Task: estimate the HSEsol result for the (110) face of Fe4Rh5Zn (P4/mmm, no. 123) (thickness t = 8.4 Å).
Answer: work function 4.71 eV

Task: estimate the DFT (PBEsol) result for the (010) face of HfZr2Ti2N5 (Immm, no. 71) (thickness t = 8.9 Å).
Answer: work function 2.47 eV

Task: estimate the DFT-LDA result for a film with its surfaces parallel to the (10-11) planes of Ti4Mo3 (t_film ≈ 11 Å, surface ∥ parent {433}_cubic, outermost Ti → Ta).
Answer: work function 3.35 eV

Q: What does DFT (r2SCAN) give for the (110) face of MgTi2Nb (P4/mmm, no. 123) (thickness t = 4.7 Å)?
A: The work function is 3.91 eV.

Q: What does r2SCAN+D3(BJ)-ATM give for the (11-20) face of Ti2Ta2Ru3Cu (R3m, no. 160) (thickness t = 6.6 Å)?
A: The work function is 4.47 eV.

Task: estimate the DFT (r2SCAN) result for a nanosheet of Hf2Ti2Se5Te3 (Pm, no. 6) (3-layer-thick film).
Answer: work function 5.11 eV

Task: estimate the HISS result for the (001) surface of ZrTiGe (I4/mmm) (7.4 Å film).
Answer: work function 3.31 eV

Q: What does r2SCAN+rVV10 give for the (11-20) surface of HfAuIn (P-6m2) (9.3 Å film)?
A: The work function is 4.52 eV.